{"compound": "monoclinic AlBN₂", "space_group": "Cm", "system": "-0.5% biaxial strain in the (010) plane", "method": "DFT-LDA", "strain-induced change in total energy [meV/atom]": 0.620, "average in-plane stress (tensile positive) [GPa]": -2.380}
{"compound": "BeTe", "space_group": "F-43m", "system": "+1% biaxial strain in the (111) plane", "method": "r2SCAN meta-GGA", "strain-induced change in total energy [meV/atom]": 1.981, "average in-plane stress (tensile positive) [GPa]": 1.390}
{"compound": "orthorhombic Ca₂SnSe₂S", "space_group": "Imm2", "system": "+2.25% biaxial strain in the (001) plane, other dimensions held", "method": "rSCAN", "strain-induced change in total energy [meV/atom]": 9.561, "average in-plane stress (tensile positive) [GPa]": 2.591}
{"compound": "monoclinic HfTeSe", "space_group": "C2/m", "system": "+0.75% biaxial strain in the (100) plane", "method": "r2SCAN+D3(BJ)", "strain-induced change in total energy [meV/atom]": 1.086, "average in-plane stress (tensile positive) [GPa]": 0.848}